Computed values

DFT-r2SCAN predicts that an In atom (bonded to 6 O; 2.82 Å from the defect) at interstitial H (charge -1; as a hydroxyl; nearest metals Ga at 2.3 Å, Zn at 2.6 Å, In at 2.8 Å, In at 2.8 Å and Zn at 2.9 Å) in low-density amorphous InGaZnO4 (5.53 g/cm³) (remark: not checked against measurements; a learned potential made the glass; it may ionize in a larger cell; metals trap two of the electrons, and in HSE06 such forms are almost never as stable as charge +1; includes a lasting rearrangement of the glass; without the cell's charged background, about 0.2 eV higher per unit of positive charge; with the core hole its sign may differ) has an initial-state indium 1s core-electron binding energy minus its mean value in the film without defects of 0.47 eV and an In 1s BE shift (initial state only, same atom, defective minus pristine) of 0.29 eV.
DFT-HSE06 predicts that the point defect Ni_i in anatase (TiO2) (remark: a lower state may be missing; this method missed its lab check on levels) has a 0–0 transition energy for electron capture starting from charge state +3 of 2.10 eV, a d_FC (electron capture, initial charge state +3) of 1.41 eV, a mean phonon energy ħω for electron capture at q = +3 of 77 meV, a lower bound on the Huang–Rhys factor S for electron capture in charge state +3 of 18.3 and a classical ΔE_b for nonradiative electron capture at charge +3 of 0.08 eV.
RPBE//rev-vdW-DF2 predicts that NH2* dissociation to NH* + H* at the (10-15) surface of ruthenium (remark: not checked against measurements) has a reaction energy for separately adsorbed reactants and products of 0.10 eV.
r²SCAN-D4//ωB97X-D3(BJ) predicts that the PtOCl + Cl channel of gas-phase PtOCl2 dissociation (remark: not checked against measurements; a ground state's spin is unsure) has a bond dissociation energy at 0 K of 2.33 eV.
r²SCAN+rVV10 predicts that isopropoxodimethylaluminium adsorbed on bare W(110) (1.13 nm² cell) has an energy of molecular adsorption, with negative values meaning bound of -3.00 eV.
optB86b-vdW on r²SCAN geometries gives Ag migration by the vacancy mechanism in TaSi2 (P6222) (on Ta's site, paired with a vacancy of Ta) (remark: not checked against measurements) a solute–vacancy binding energy (positive = attractive) of 0.18 eV.
optB88-vdW//rev-vdW-DF2 predicts that adsorbed CH2CHCO on Rh(111) (remark: the same calculation in rev-vdW-DF2 missed its lab check) has a ΔE_f (vs. CH4(g), H2O(g), H2(g)) of 2.72 eV.
DFT-HSE06 predicts that the Va_Al–Va_N complex in AlN (charge +1, spin 1/2, about C1 symmetry, nucleus: N with 3 Al at 1.86 to 1.88 Å, with the most spin) has an isotropic hyperfine parameter A_iso of ¹⁴N of 30.4 MHz, an axial part b of the ¹⁴N hyperfine interaction (A∥ = a_iso + 2b) of 36.8 MHz, a quadrupolar coupling constant C_Q for nitrogen-14 of 5.45 MHz, a η_Q of 0.04, a N↑ − N↓ in the atom's Voronoi cell of 0.816 electrons and a spin-up minus spin-down s occupation in the atom's PAW sphere of 0.021 electrons.